Simulation summary

Task: estimate the GGA-PBE result for CuAu-ordered GaInSb₂ (P-4m2, No. 115) (uniaxially strained by +2.4% along [100]) (remark: without LO-TO splitting).
Answer: top zone-centre optical mode 195 cm^-1

Q: What does PBE+D3(BJ) give for Sb₄S₃Te₃ (P2/m, No. 10)?
A: The bulk modulus B is 37 GPa.